DFT results

Calculations on NaZnAs (P4/nmm) with HSE06 yield a computed E_g of 1.15 eV.